Computed values

ωB97X-D3(BJ) run on gaseous Ti(OiPr)3⁻, singlet, anion of: triisopropoxotitanium finished: smallest titanium–oxygen internuclear separation (central atom to ligand) = 1.844 Å, longest Ti–O distance from the central atom to a ligand = 1.867 Å, smallest O–Ti–O valence angle = 118 °, largest angle subtended at Ti by two O atoms = 121 °
ωB97X-D3(BJ) run on gaseous TiO(OH)2⁻, doublet, anion of: dihydroxooxotitanium finished: smallest titanium–oxygen internuclear separation (central atom to ligand) = 1.668 Å, longest Ti–O distance from the central atom to a ligand = 1.930 Å, smallest O–Ti–O valence angle = 119 °, largest angle subtended at Ti by two O atoms = 121 °
ωB97X-D3(BJ) run on gaseous Ti(OMe)3(SMe)⁺, doublet, cation of: (methanethiolato)trimethoxotitanium finished: smallest titanium–oxygen internuclear separation (central atom to ligand) = 1.733 Å, longest Ti–O distance from the central atom to a ligand = 1.745 Å, Ti–S interatomic distance = 2.486 Å, smallest O–Ti–O valence angle = 115 °, largest angle subtended at Ti by two O atoms = 116 °, O-Ti-S bond angle (min.) = 102 °
PBE0-D3(BJ) run on gaseous Ti(OMe)4(NMe3) finished: shortest Ti-O bond in the coordination sphere of the central atom = 1.821 Å, d_max(Ti-O), center to ligand = 1.831 Å, Ti-L bond length (L bound through N) = 2.377 Å, IAO atomic charge at the Ti center = 1.53 e, net atomic charge of the central titanium atom by Bader partitioning = 2.33 e